DFT results

Compound & Symmetry & Method & Result \\
\hline
LaAg$_2$Zn & No. 63 & r²SCAN & mean Bader charge (La) 1.50 e; mean Bader charge (Ag) -0.64 e; mean Bader charge (Zn) -0.21 e \\
BaCdAs$_2$O$_7$ & No. 2 & r²SCAN & mean Bader charge (Ba) 1.69 e; mean Bader charge (Cd) 1.41 e; mean Bader charge (As) 2.80 e; mean Bader charge (O) -1.24 e \\
K$_2$TcO$_2$F$_4$ & No. 12 & r²SCAN & mean Bader charge (K) 0.91 e; mean Bader charge (Tc) 2.68 e; mean Bader charge (O) -0.86 e; mean Bader charge (F) -0.70 e \\
ScHf$_2$Pd$_9$ & No. 123 & r²SCAN & mean Bader charge (Sc) 1.66 e; mean Bader charge (Hf) 1.84 e; mean Bader charge (Pd) -0.59 e \\